An F atom (bonded to Si; accepting an H bond from O; one of 2 alike) of intact adsorbed SiF2 on low-cristobalite SiO<sub>2</sub> (101) facet terminated by single silanols at 4.9/nm² (surface coverage 0.61 nm⁻²) was studied in PBEsol ΔSCF on r2SCAN+rVV10 geometries (remark: its lab check passed, but had no case like this; at best metastable, as a reacted form is lower), where its F 1s binding energy (referenced to the vacuum level of the adsorbate-free surface, calibrated to one measured line) equals 691.71 eV.
Within r²SCAN, an O atom (bonded to 2 In and 2 Zn at 2.05 to 2.18 Å) in amorphous In-Ga-Zn-O (In:Ga:Zn = 3:1:2) (defect-free, melt-quenched sample 4) (remark: such values missed their lab check; a learned potential made the glass) is found to have a NQCC C_Q for ¹⁷O of -1.57 MHz and an electric field gradient asymmetry parameter of 0.39.
Within DD-RSH-CAM, an arsenic interstitial defect in 3R-MoS<sub>2</sub> (remark: a lower state may be missing; a further charge may be stable; this method missed its lab check) is found to have a lowest stable defect charge state of -1 e.
wurtzite GaN with Zn on 12.5% of the cation sites and Sn on 12.5% of the cation sites (stress-free, one quasi-random Ga36Zn6Sn6N48 cell) was studied in HSE06 (remark: not checked against measurements), where its longitudinal acoustic velocity along c (open circuit) equals 7.56 km s⁻¹.
Within r2SCAN+rVV10, one H2O molecule in HfO<sub>2</sub> (amorphous) (lowest-energy interstitial site of one cell, centre 0.93 Å from the nearest pristine host atom, shortest contact with the host H···O 1.51 Å, static configuration) (remark: a learned potential made the glass; bonds of the glass change; for the intact gas, which may also react with the glass) is found to have a 7th highest guest harmonic frequency in the frozen-host approximation of 550 cm-1, a 8th highest guest harmonic frequency in the frozen-host approximation of 340 cm-1 and a 9th highest guest harmonic frequency in the frozen-host approximation of 290 cm-1.
A native oxygen interstitial in β-Ga<sub>2</sub>O<sub>3</sub> (charge -1, spin 1/2, about Ci symmetry, nucleus: Ga with 6 O at 1.87 to 2.11 Å, 3.43 Å from the atom with the most spin, mean of 2 alike) was studied in PBEsol on HSE06 geometries (remark: this charge is never the stable one), where its e²qQ/h for ⁶⁹Ga equals -19.8 MHz and its atomic spin population (Voronoi partitioning) equals 0.000 electrons.
the gas-phase reaction Si(CH3)3(N(CH3)2) + Si(OOH)(OSiH3)3 → Si(CH3)3(OOSi(OSiH3)3) + HN(CH3)2 (second reactant: a molecular model of a hydroperoxide; surface modeled: silica) was studied in r2SCAN-D4//ωB97X-D3(BJ) (remark: not checked against measurements; part of the path wasn't followed, so the barrier may be higher), where its ΔH‡ (298 K, singlet path, vs. separated reactants) equals -7.8 kJ mol⁻¹.
Within r²SCAN, a Zn atom (bonded to 4 O at 1.90 to 2.12 Å) in amorphous In-Ga-Zn oxide (In:Ga:Zn = 1:1:2) (defect-free, quenched sample 3) (remark: such values missed their lab check; a learned potential made the glass) is found to have a C_Q (e²qQ/h) of ⁶⁷Zn of -23.7 MHz and an electric field gradient asymmetry parameter of 0.51.
Within RPBE at r2SCAN's lattice, the carbon–chlorine complex (C<sub>Al</sub>–Cl<sub>O</sub>) in sapphire (Al<sub>2</sub>O<sub>3</sub>) (C1-symmetric defect with net charge +2) is found to have an interatomic distance d_C–O from the defect C, averaged over 3 adjacent O atoms of 1.300 Å.
polar o-ZrO<sub>2</sub> co-doped on the cation sublattice with Al (6.25%) and W (3.12%) (0 GPa, Zr<sub>29</sub>Al<sub>2</sub>WO<sub>64</sub> quasirandom supercell, single configuration) was studied in HSE06 (remark: not checked against measurements), where its average high-frequency dielectric constant ε<sub>∞</sub> equals 4.61.
Al-terminated θ-CuAl2(110) under a thin melt-quenched SiOCH layer (layer of 53 atoms per nm², mean of 2 samples, cut with its top layer 1.35 Å above the next (Al) layer, termination variant 1, 163 Å² surface cell) was studied in r2SCAN + Boltzmann transport (remark: this method missed its lab check on pure metals; a learned potential made the layer), where its 1 - p (0 for a specular surface) equals 0.641, its surface-scattering contribution to the resistivity–thickness product per surface, thick-film limit, averaged over current directions equals 8.40 μΩ cm nm, its dρ/d(1/t) per surface in the thick-film limit, J ∥ [001] equals 7.57 μΩ cm nm and its dρ/d(1/t) per surface in the thick-film limit, J ∥ [1-10] equals 9.22 μΩ cm nm.
Within DD-RSH-CAM, a tin atom occupying a titanium lattice site in anatase TiO<sub>2</sub> (remark: a charge may not be stable) is found to have an emission FWHM at 300 K for electron capture in charge state +1 of 0.78 eV.
the reaction CH3NH2* → CH2NH2* + H* on Si-terminated CoSi2(111) was studied in optB88-vdW//rev-vdW-DF2 (remark: the same calculation in rev-vdW-DF2 missed its lab check), where its barrier height from the adsorbed reactant to the transition state equals 1.56 eV and its apparent activation energy relative to the gas-phase reactant equals 0.42 eV.
Within r2SCAN+rVV10, wurtzite-type GaN with zinc substituted on 8.33% and silicon on 8.33% of the cation sites ((0001) film, biaxial strain ε = 0%, one quasi-random cation arrangement in a Ga<sub>40</sub>Zn<sub>4</sub>Si<sub>4</sub>N<sub>48</sub> cell) is found to have an effective coordination number of nitrogen of 3.8 and an average bond length of N of 1.922 Å.
Within r2SCAN+rVV10, the etch step (*Si)GeCl3 + HCl(g) → *SiH + GeCl4(g) (HCl breaking the last Ge-Si back bond; once the site has reacted with 2 Cl2) on Cl-terminated Si<sub>0.5</sub>Ge<sub>0.5</sub>(100)-(2×1) surface with one Cl per dimer atom (Ge site, starting bonds (Å): Cl 2.17, Cl 2.17, Cl 2.17, Si 2.52, cell 1.22 nm²) (remark: this method missed its lab check on barriers; a barrierless path may exist; a higher saddle may lie on the way; includes the strain of a crowded layer; one random arrangement of the alloy; the saddle covers only a later part of the step; the saddle covers only part of the step) is found to have a reverse activation energy from the adsorbed products of 2.58 eV.
Within PBE0-D3(BJ)//ωB97X-D3(BJ), the reaction BF(g) → B(g) + F(g) (remark: not checked against measurements) is found to have a ΔE<sub>diss</sub>(0 K) of 7.67 eV.
the reaction Mo(CH2CHCH2)4* + H* → Mo(CH2CHCH2)3* + CH3CHCH2* on Mo(110) was studied in harmonic transition-state theory on rev-vdW-DF2 (remark: this method missed its lab check on barriers; a lower path, on which other bonds change too, may exist; only an estimate, as no saddle converged; further bonds break past the saddle), where its 200 °C forward rate constant per site at unit coverages, log10(k/s⁻¹) equals -3.5, its 300 °C forward rate constant per site at unit coverages, log10(k/s⁻¹) equals -0.4, its 400 °C forward rate constant per site at unit coverages, log10(k/s⁻¹) equals 1.8 and its log10 k<sub>b</sub> (s⁻¹ per site, unit coverages) at 300 °C equals -32.5.
Within PBEsol ΔSCF on r2SCAN+rVV10 geometries, a C atom (bonded to O and 3 C; C-O 1.41 Å, C-C 1.53 to 1.56 Å) of gaseous bis(1-dimethylamino-2-methyl-2-propoxo)germanium (Ge(dmamp)2) (isolated gas-phase molecule) is found to have an E<sub>B</sub>(C 1s) (E<sub>vac</sub> = 0, calibrated to one experimental line) of 291.37 eV and a ΔE<sub>B</sub>(C 1s) relative to C bound to 4 H in CH<sub>4</sub>(g) of 0.53 eV.
Within r2SCAN+rVV10 on r2SCAN geometries, an additional lanthanum atom in the amorphous Al<sub>2</sub>SiO<sub>5</sub> matrix (Fermi level in the centre of the gap) (remark: not checked against measurements; a learned potential made the glass) is found to have a q of the most stable charge state of 3 e.
Within PBEsol (partly with r2SCAN force constants) + T-matrix and Boltzmann transport, S on N's site in wurtzite AlN in P63mc (charge +1, no free-carrier scattering, 1e20 defects/cm³, averaged over directions) (remark: the same calculation in r2SCAN missed its lab check on dopants that give free carriers; the defect's scattering is probably a little low) is found to have a 300 K lattice thermal conductivity with phonon MFPs boundary-limited to 20 nm of 28.1 W m-1 K-1, a 300 K lattice thermal conductivity with phonon MFPs boundary-limited to 100 nm of 59.4 W m-1 K-1 and a 300 K lattice thermal conductivity with phonon MFPs boundary-limited to 1000 nm of 107 W m-1 K-1.
Within r2SCAN with spin–orbit coupling, hexagonal Mg<sub>3</sub>Ir in P6<sub>3</sub>/mmc, #194 (structure optimized with r2SCAN) is found to have an average Fermi velocity of 6.96 ×10⁵ m/s.
the reaction AlH<sub>2</sub>(NiPr<sub>2</sub>)(g) + e⁻ → AlH<sub>2</sub>⁺(g) + NiPr<sub>2</sub>(g) + 2e⁻ was studied in r2SCAN-D4//ωB97X-D3(BJ) (remark: not checked against measurements), where its thermochemical threshold at 0 K equals 10.96 eV.
L12 Ag<sub>3</sub>In was studied in PBEsol + Boltzmann transport with electron-phonon scattering (remark: the same calculation in r2SCAN missed its lab check), where its intrinsic (phonon-limited) resistivity ρ at 295 K equals 5.06 μΩ·cm and its phonon-limited electron mean free path at 295 K, calculated as ρλ divided by the phonon-limited resistivity equals 17.8 nm.
Within r²SCAN, one impact of a neutral 25 eV H atom on Br-Si(100)(2×1) with one Si-Br bond on each dimer atom (incident along the normal, on a line that passes 0.93 Å from Br 2.1 Å above the top and 0.70 Å from Si at the top, slab at 0 K, at the moment of the greatest force on the projectile) (remark: not checked against measurements; one trajectory, not a mean) is found to have a P.E. w.r.t. the resting slab and a non-interacting projectile of 4.39 eV.